Relaxed structures from a DFT study of MgZnO2 (Pmc21) with Sn on 3.12% of the Zn sites (6.6×10²⁰ cm⁻³); ordered alloy, periodic array of neutral dopants, at the undoped r2SCAN lattice

They can include metastable forms, forms that only their symmetry keeps from distorting, and reference structures, such as a clean host or a free molecule. Many lattices were held, and may come from another functional.

A doped cell (32 Mg, 64 O, 1 Sn and 31 Zn atoms), relaxed in r2SCAN on the undoped crystal's lattice:
128
Lattice="6.5291 0 10.3053 6.5291 0 -10.3053 6.5291 11.228 0" pbc="T T T"
Sn 8.161 1.869 -7.874
Mg 9.801 4.703 -7.727
Zn 11.419 7.482 -7.731
Mg 13.043 10.246 -7.729
O 9.794 6.551 -7.107
O 11.421 9.356 -7.146
O 6.455 0.865 -7.012
O 8.161 3.848 -7.03
Zn 11.412 3.752 -5.166
Mg 13.058 6.579 -5.168
Zn 11.44 9.35 -5.16
Mg 6.514 0.932 -5.053
Mg 9.808 0.932 -5.053
Mg 9.794 6.573 -5.136
Zn 14.69 9.357 -5.134
Zn 8.161 3.77 -5.042
O 4.899 1.885 -4.568
O 8.161 7.472 -4.55
O 11.429 7.473 -4.562
O 9.797 10.285 -4.593
O 8.161 1.86 -4.547
O 6.516 4.71 -4.508
O 9.807 4.71 -4.508
O 13.059 10.284 -4.504
Zn 4.919 1.891 -2.59
Zn 11.403 1.891 -2.59
Mg 13.038 4.678 -2.628
Zn 8.161 7.475 -2.56
Zn 11.424 7.476 -2.574
Zn 14.69 7.478 -2.578
Mg 9.802 10.223 -2.632
Zn 8.161 1.872 -2.541
Mg 6.523 4.665 -2.54
Mg 9.8 4.665 -2.54
Mg 13.057 10.254 -2.536
Mg 16.324 10.254 -2.536
O 3.338 0.859 -2.104
O 6.537 0.913 -1.966
O 9.786 0.913 -1.966
O 4.889 3.759 -1.971
O 8.161 3.756 -1.972
O 11.434 3.759 -1.971
O 6.529 6.535 -1.953
O 9.793 6.535 -1.953
O 13.054 6.533 -1.98
O 11.422 9.347 -1.975
O 8.161 9.364 -1.999
O 14.69 9.352 -1.96
Mg 3.315 0.919 -0.149
Mg 13.007 0.919 -0.149
O 1.632 1.861 -0.059
Zn 14.69 3.8 -0.126
Mg 6.533 0.959 0.009
Mg 9.79 0.959 0.009
Zn 4.877 3.743 0.019
Zn 8.161 3.749 0.026
Zn 11.445 3.743 0.019
Mg 6.529 6.573 0.017
Mg 9.794 6.573 0.017
Mg 13.061 6.573 -0.013
Mg 16.32 6.573 -0.013
Zn 8.161 9.377 -0.012
Zn 11.425 9.354 0.011
Zn 14.69 9.359 0.03
Zn 17.956 9.354 0.011
O 4.883 1.848 0.59
O 11.44 1.848 0.59
O 8.161 1.864 0.602
O 3.244 4.705 0.61
O 6.521 4.695 0.613
O 9.802 4.695 0.613
O 13.079 4.705 0.61
O 4.891 7.472 0.589
O 8.161 7.492 0.587
O 11.432 7.472 0.589
O 14.69 7.471 0.589
O 6.528 10.326 0.606
O 9.795 10.326 0.606
O 13.053 10.317 0.614
O 16.327 10.317 0.614
Zn 4.927 1.865 2.585
Zn 8.161 1.875 2.602
Zn 11.396 1.865 2.585
Mg 6.531 4.659 2.591
Mg 9.792 4.659 2.591
Mg 13.051 4.703 2.578
Zn 8.161 7.493 2.575
Zn 11.432 7.482 2.575
Zn 14.69 7.487 2.577
Mg 9.809 10.246 2.576
Mg 13.058 10.282 2.593
Mg 16.323 10.282 2.593
O 4.882 3.756 3.147
O 11.441 3.756 3.147
O 14.69 9.367 3.146
O 6.538 0.922 3.206
O 9.785 0.922 3.206
O 8.161 3.756 3.176
O 6.53 6.54 3.167
O 9.793 6.54 3.167
O 13.058 6.551 3.198
O 8.161 9.377 3.175
O 11.431 9.356 3.159
O 3.339 0.865 3.293
Zn 11.44 3.752 5.139
Mg 9.794 6.579 5.138
Zn 11.412 9.35 5.145
Zn 14.69 9.343 5.13
Mg 6.537 0.961 5.198
Mg 9.786 0.961 5.198
Zn 8.161 3.731 5.187
Mg 13.058 6.573 5.17
O 4.894 1.885 5.737
O 6.512 4.709 5.712
O 9.811 4.709 5.712
O 8.161 7.472 5.737
O 11.423 7.473 5.743
O 13.055 10.285 5.712
O 8.161 1.865 5.784
O 9.793 10.284 5.801
Mg 9.814 4.678 7.678
Zn 11.427 7.476 7.731
Mg 13.049 10.223 7.674
Zn 8.161 1.865 7.841
O 6.455 0.859 8.202
O 8.161 3.828 8.196
O 9.797 6.533 8.325
O 11.43 9.347 8.331
